{"compound": "ScRu3B2", "space_group": "P6/mmm", "method": "PBEsol", "elastic constant C33 [GPa]": 466.7, "elastic constant C44 [GPa]": 136.4, "Drude plasma energy (mean over directions) [eV]": 4.599, "Drude plasma energy (in the basal plane) [eV]": 3.908, "Drude plasma energy (along c) [eV]": 5.737, "resistivity times mean free path, ρλ (mean over directions) [10⁻¹⁶ Ω m²]": 10.95}
{"compound": "Sc₅Ir", "space_group": "C2/m, monoclinic", "method": "r²SCAN", "volume [Å³/atom]": 22.2}